At the r²SCAN+rVV10 level, titanium-site aluminum (site 2 of 2) in ZnPbTi4N2 (space group P-6m2) (1 in 16) shows an energy of substitution of 2.28 eV.
At the r²SCAN level, Hf5NbIn2(100) surface (space group I4/mmm) (8.7 Å film) shows a surface energy of 1.70 J/m².
According to SCAN, the (11-20) surface of AuAlS2 (space group R-3m) (12.3 Å film) has an EA of 4.04 eV.
At the PBEsol level, the (0001) surface of NbNi3 (space group P63/mmc) (8.5 Å film) shows a vacuum work function of 4.93 eV.
At the r²SCAN+D3(BJ)-ATM level, sulfur-site phosphorus in Mg2OS (space group Pmmn) (1 in 8) shows a total spin moment per cell of 1 μ_B and a maximum spin magnetic moment on a single atom of 0.432 μ_B.
According to LDA, the (11-20) surface of CdZn4S2Te3 (space group R3m) (8.3 Å film) (remark: doubtful: it includes the strain energy of another functional's geometry) has a surface energy of 0.38 J/m².
According to mBEEF, neutral bismuth on the indium site in Pt9In2Bi (space group P4/mmm) (24-atom cell) has a density of states within about 0.4 eV of the Fermi energy of 0.481 states/eV per atom.
At the HSE06 level, scandium-site titanium (site 2 of 3) in Sc5Si6 (space group P2/m) (1 in 20) shows an energy of substitution of 0.40 eV.
At the PBEsol level, neutral vanadium on the gallium site in VCuGa2 (space group P4/mmm) (32-atom cell, from the pure elements) shows a formation energy of 0.61 eV.
At the HSE06 level, La3PdSn3Ge2(10-10) surface (space group P-62m) (6.6 Å film) shows a calculated energy gap of 0.00 eV.
At the HSE06 level, YTe2(100) surface (space group P4/nmm) (6.6 Å film) shows a calculated energy gap of 0.00 eV.
According to PBEsol, niobium-site cadmium in beta-Nb2C (1 in 18) has a density of states within about 0.4 eV of the Fermi energy of 0.497 states/eV per atom.
At the HSE06 level, silicon-site sodium (next to 4 Hf and 4 Si) in HfSi2 (space group C2/c) (1 in 20) shows a density of states within about 0.4 eV of the Fermi energy of 0.194 states/eV per atom.
According to HSE06, a neutral zinc vacancy (site 2 of 3) in Ca2MgZn4Al3 (space group P-4m2) (30-atom cell, from the pure elements) (remark: doubtful: it includes the strain energy of another functional's geometry) has a formation energy of 0.79 eV.
According to MS-PBEl, UB12 (space group Fm-3m) has a density of states within about 0.4 eV of the Fermi energy of 0.326 states/eV per atom.
At the r²SCAN+D4+SOC level, neutral interstitial carbon in MgIn2Bi (space group P4/mmm) (32-atom cell) shows a density of states within about 0.4 eV of the Fermi energy of 0.393 states/eV per atom.